Calculated properties

| Crystal | System | Method | Remark | Spin-up minus spin-down s-electron count in the atomic PAW sphere [electrons] | p-projected spin density integrated over the atomic PAW sphere [electrons] |
|---|---|---|---|---|---|
| low-density a-InGaZnO4 (ρ = 5.24 g/cm³) | O atom (neighbours Ga at 1.87 Å (which has 3 O), Ga at 2.01 Å (5 O), In at 2.02 Å (4 O); 3.29 Å from the defect) at an O vacancy (charge +1; the missing O was bonded to 1 Ga and 3 Zn; nearest metals Ga at 1.8 Å, Zn at 2.5 Å, Zn at 2.5 Å, Zn at 2.7 Å and Zn at 3.7 Å) | LAK on r2SCAN geometries | a learned potential made the glass; this form is never the stable one in HSE06 | 0.006 | 0.050 |